First-principles data

Sr(BF4)(PF6) [P-62m] by r2SCAN → E(VB) − E(VB−1) 0.00 eV
MnCr₂IrO₈ [Cmmm] by r2SCAN+U → mean Mn Bader volume 6.7 Å³, mean Cr Bader volume 7.1 Å³, mean Ir Bader volume 11.2 Å³, mean O Bader volume 10.7 Å³
CdAuO₂ [P-1] by r2SCAN → NN Au–O separation 2.00 Å, NN Cd–O separation 2.21 Å
Li5NbO5 [C2/m] by r2SCAN → G 71.7 GPa, Young modulus 176 GPa, Poisson ratio (ν) 0.23, ρ 3.24 g/cm³, incompressibility K 105 GPa, universal anisotropy index A^U 0.52
La₂PdAuGe₂ [P-6m2] by r2SCAN (remark: metallic, and in good metals electrons carry most of the heat) → Pugh's ductility index (B/G) 2.44, longitudinal sound velocity 4.04 km s⁻¹, transverse acoustic velocity 2.08 km s⁻¹, mean sound velocity vm 2.33 km s⁻¹, θD 241 K, amorphous limit of the lattice thermal conductivity 0.55 W/mK
BaRhZn₂Ga [P4/mmm] by r2SCAN → incompressibility 72 GPa
FeRh4Ir4 [I4/mmm] by r2SCAN → N_3d(EF) of Fe in states/(eV·Fe atom) 0.58, N_4d(EF) of Rh in states/(eV·Rh atom) 1.09, N_5d(EF) of Ir in states/(eV·Ir atom) 1.05
AgAu₇In₂Sn₂ [I4/mmm] by r2SCAN → absorptive part of the interband relative permittivity at 0.5 eV 140, absorptive part of the interband relative permittivity at 0.75 eV 74, absorptive part of the interband relative permittivity at 1 eV 65, absorptive part of the interband relative permittivity at 1.25 eV 43, absorptive part of the interband relative permittivity at 1.5 eV 30, absorptive part of the interband relative permittivity at 2 eV 14
K₂PbHfTe₄ [P2/m] by r2SCAN → r²SCAN bandgap excluding SOC 0.56 eV
CaY₂HfP₄ [P2/m] by r2SCAN → DOS at the Fermi level (SOC included) 0.11 per eV per atom, atomization energy per atom with SOC 5.33 eV atom⁻¹
KAg₂SbS₃ [P-1] by r2SCAN → Pugh's ductility index (B/G) 2.50, longitudinal sound velocity 3.06 km s⁻¹, transverse acoustic velocity 1.56 km s⁻¹, mean sound velocity vm 1.75 km s⁻¹, θD 178 K, amorphous limit of the lattice thermal conductivity 0.40 W/mK
WMoTeSeS2 [P3m1] by r2SCAN+rVV10 → R at λ = 450 nm 44 %, R at λ = 550 nm 42 %, R at λ = 633 nm 40 %, R at λ = 650 nm 40 %
P₂Te [C2/m] by HSE06 → calculated E_gap 0.00 eV
Rb2CuP [Cmcm] by r2SCAN+rVV10 → E(VB) − E(VB−1) 0.44 eV
NbRh5 [Cmmm] by r2SCAN → R at λ = 450 nm 68 %, R at λ = 550 nm 68 %, R at λ = 633 nm 70 %, R at λ = 650 nm 70 %
Rh3SnBi2 [Cmcm] by r2SCAN → real permittivity ε′ at 633 nm -6.2, imaginary relative permittivity (2nk) at 633 nm 13